Within r²SCAN+rVV10, Cmcm InVO4(011) on P63mc ZnO(11-20) is found to have an ideal work of separation of 1.05 J/m², a shortest interatomic distance across the interface of 1.99 angstrom and an interface dipole of 1.03 eV.